crystal	symmetry	system	method	VBM depth below vacuum [eV]
trigonal PbCdSeTe	P3m1, No. 156	(11$\bar{2}$0) face, 9.2 Å thick	LAK	4.95
CuPt-ordered GaAs$_{0.5}$Sb$_{0.5}$	R3m, No. 160	(11$\bar{2}$0) face, 4.2 Å thick	PBE	5.05